Calculated properties

With harmonic transition-state theory on r2SCAN+rVV10//rev-vdW-DF2, we obtain for the reaction HI* + F* → HF* + I* on Ru(0001) precovered with 11.8 O per nm² (1.02 nm² cell) (remark: the same calculation in rev-vdW-DF2 missed its lab check on clean surfaces' barriers; the barrier may be too low, as DFT didn't follow the whole path; DFT didn't follow the whole path) a lg(k_f/s⁻¹) at 200 °C, site-normalised, unit coverages of 4.6, a lg(k_f/s⁻¹) at 300 °C, site-normalised, unit coverages of 6.0, a lg(k_f/s⁻¹) at 400 °C, site-normalised, unit coverages of 7.0 and a log₁₀(k_−1/s⁻¹), reverse step, per site with θ = 1 for each reacting adsorbate, T = 300 °C of -5.6.
With r2SCAN+rVV10, we obtain for acetylacetone (enol) adsorbed on bare wurtzite ZnO(10-10) (coverage 0.75 per nm², reacted: split into C5H7O2 (on Zn) and H (on O), 1 O-H bond opened) (remark: other products may be lower) a reactive adsorption energy E_ads vs. gas-phase adsorbate (more negative = stronger binding) of -2.42 eV.
With r2SCAN with HSE06 band edges, we obtain for palladium at an interstitial site in baddeleyite-type HfO2 (remark: a lower state may be missing; a charge may not be stable) a 0–0 transition energy for hole capture starting from charge state +1 of 2.95 eV, a lattice reorganization energy λ (h⁺ capture, initial q = +1) of 1.32 eV, a mean phonon energy E_ph for capture of a hole by the +1 charge state of 54 meV, a HR factor S, lower limit (h⁺ capture, charge state +1) of 24.6, a classical activation energy for non-radiative capture of a hole by the defect with charge +1 of 0.51 eV and a photoluminescence linewidth at 300 K for recombination of a valence-band hole with the defect in charge state +1 of 0.71 eV.
With PBE0-D3(BJ)//ωB97X-D3(BJ), we obtain for the gas-phase dissociative ionization e⁻ + GaMe2F → GaMeF⁺ + CH3 + 2 e⁻ (remark: not checked against measurements) a reaction threshold energy from thermochemistry at 0 K of 10.41 eV.
Calculations on rutile TiO2 with 2 Ga for Ti and 1 O vacancy in 24 formula units (lowest arrangement found, stress-free, space group Amm2, the ideal rutile cell's axes a ≤ b) with PBEsol (remark: the same calculation in PBEsol on the r2SCAN+rVV10 structure missed its lab check; its symmetry isn't settled) yield an a-axis high-frequency permittivity ε_∞ of 6.78, an ε_∞ (E ∥ b) of 6.78 and a c-axis electronic dielectric constant of 8.17.
Calculations on the O atom (of those within 4 Å) whose 1s level changes most at an O vacancy (charge +2) in amorphous mixed oxide of indium, gallium and zinc in the atomic proportions 1:3:2 with r2SCAN with a full core hole (remark: such values missed their lab check; a learned potential made the glass; some sites include a lasting rearrangement of the glass) yield a mean change in the oxygen K-edge X-ray absorption onset energy of the same atom on introducing the defect (5 sites coordinated to 2 Ga and 1 Zn) of -0.46 eV, a shift of the onset of the O K-edge absorption (relative to the same atom without the defect, mean over the 3 sites where it's bonded to 3 Ga) of -0.14 eV, a shift of the onset of the O K-edge absorption (relative to the same atom without the defect, mean over the 3 sites where it's bonded to 1 In, 2 Ga and 1 Zn) of 0.41 eV, an average shift in the center of gravity of the O K-edge absorption spectrum relative to the same atom without the defect (16 sites) of -0.07 eV, a first-moment (centroid) shift ΔE of the O K-edge absorption versus the same atom in the defect-free host, lowest of 16 sites of -0.66 eV and an O K-edge absorption centroid shift relative to the same atom without the defect, maximum over 16 sites of 0.44 eV.
Calculations on a Zn atom (neighbours O at 1.93, 2.06, 2.07, 2.17 and 2.22 Å; nearest metal Zn at 2.66 Å) in amorphous InGaZnO4 (defect-free, quenched sample 8) with r2SCAN (remark: not checked against measurements; a learned potential made the glass) yield an initial-state Zn 1s core-level binding energy shift relative to the Zn average in the defect-free film of -0.02 eV.
Calculations on gaseous C2F5Cl⁺ (doublet, cation of: chloropentafluoroethane) with ωB97X-D3(BJ) yield a distance between bonded carbon and fluorine atoms of 1.279 Å, a r(C-C) of 2.121 Å and a distance between bonded carbon and chlorine atoms of 1.667 Å.
With r2SCAN+rVV10, we obtain for a free-standing (100) film of 6 cation layers cut from polar orthorhombic (Pca21) Hf0.5Zr0.5O2 (polar axis c, Hf and Zr in alternate planes, at -3% biaxial strain, bare) (remark: not checked against measurements) a mean nearest-neighbor cation–anion distance in cation layer 1 from the polarization's positive face of 2.033 Å, a mean nearest-neighbor cation–anion distance in cation layer 2 from the polarization's positive face of 2.100 Å, a mean nearest-neighbor cation–anion distance in cation layer 3 from the polarization's positive face of 2.114 Å, a mean nearest-neighbor cation–anion distance in cation layer 4 from the polarization's positive face of 2.114 Å, a mean nearest-neighbor cation–anion distance in cation layer 5 from the polarization's positive face of 2.100 Å and a mean nearest-neighbor cation–anion distance in cation layer 6 from the polarization's positive face of 2.031 Å.
Calculations on Zr(NO3)4 as a crystalline solid (molecular crystal, space group P21/c, 4 formula units per primitive cell, hypothetical packing copied from the Ti analogue) with rev-vdW-DF2 yield a mass per unit volume of 2.463 g/cm3, a unit-cell length along the unique axis of 13.598 Å and a lowest optical phonon frequency at Γ of 21 1/cm.
Calculations on a hafnium dopant on a silicon site next to hydrogen at an interstitial site in low quartz (SiO2) (net spin 1 μB at charge 0 and 0 μB at charge -1, in a metastable form at charge -1) with r2SCAN (remark: one charge is never the lowest (negative U); this method missed its lab check) yield a charge-state transition level (-/0) referenced to the VBM of 3.61 eV and a charge-state transition level (-/0) under the CBM of 2.99 eV.
With HSE06 on r2SCAN geometries, we obtain for an O atom (bonded to 1 In and 2 Ga; 2.60 Å from the defect) at interstitial H (charge -1; as H on metal; nearest metals Ga at 1.5 Å, Ga at 2.5 Å, In at 2.6 Å, In at 3.0 Å and In at 3.1 Å) in amorphous mixed oxide of indium, gallium and zinc in the atomic proportions 2:2:1 (remark: such values missed their lab check; a learned potential made the glass; usually not the lowest form at this charge; includes a lasting rearrangement of the glass) a ¹⁷O QCC (C_Q) of 4.97 MHz.
Calculations on CCHCHC* dissociation to CCHCC* + H* at the (110) surface of molybdenum with harmonic transition-state theory on RPBE//rev-vdW-DF2 yield a 200 °C forward rate constant, log10(k/s⁻¹) of 2.9, a 300 °C forward rate constant, log10(k/s⁻¹) of 4.7, a 400 °C forward rate constant, log10(k/s⁻¹) of 5.9 and a log₁₀(k_−1/s⁻¹), reverse step, per site with θ = 1 for each reacting adsorbate, T = 300 °C of 4.2.
With r2SCAN (VASP), we obtain for Mg on Sc's site at the coherent twin boundary on (111) in Al3Sc (space group Pm-3m) (a mirror twin) a net atomic charge of Mg from Bader analysis, site nearest the fault plane of 1.5 e, a d_min(Mg–Al) at the site closest to the fault plane of 2.856 Å, a Mg off-site displacement (site nearest the fault plane) of 0.00 Å, a Bader charge of Mg far from the fault of 1.5 e, a minimum Mg–Al distance far from the fault plane of 2.880 Å and an off-center displacement of Mg far from the fault of 0.01 Å.
With HSE06, we obtain for interstitial fluorine diffusion in diamond cubic Si (path: the lowest for long-range travel, charge -1) a diffusion energy barrier of 0.63 eV.
Calculations on the band of the scissor of NH2 bonded to Si (3 modes per cell) at the reacting site after the step N-H* + Hf(NEtMe)4 → N-Hf(NEtMe)3* + HNEtMe on β-Si3N4(0001) with 6.0 NH2 and 6.0 NH per nm² (1.5 nm² cell) with r2SCAN+rVV10 (remark: such values missed their lab check in r2SCAN+rVV10; the product may have lower forms) yield a lower end of the band's harmonic frequency range of 1534 1/cm and a harmonic vibrational frequency of the band's highest mode of 1558 1/cm.